DFT results

GaGeTe (R-3m) by vdW-DF-cx -> calculated E<sub>g</sub> 0.00 eV
Cd<sub>2</sub>CuInS<sub>4</sub>(102) slab (I-4) by r²SCAN+rVV10 -> γ<sub>surf</sub> 0.64 J m-2
Ga<sub>3</sub>Rb(001) slab (I-4m2) by r²SCAN+rVV10 (remark: may be polar) -> γ<sub>surf</sub> 0.81 J m-2
InRu<sub>2</sub>V (Fm-3m) by DFT-r2SCAN -> cell volume per atom 14.8 Å3/atom
brannerite-type zinc metavanadate by r²SCAN+rVV10 (remark: no self-trapped carrier was found) -> self-trapping energy E<sub>ST</sub> of a hole 0.00 eV
DyGa<sub>2</sub>Ni (Cmcm) by DFT-r2SCAN -> K<sub>0</sub> 103 GPa
Cd<sub>2</sub>CuGaS<sub>4</sub> (Pmn2<sub>1</sub>) by DFT-r2SCAN -> r2SCAN high-frequency relative permittivity 6.42
Zr3IrS (Cmcm) by DFT-r2SCAN -> net magnetization 0.00 μB per atom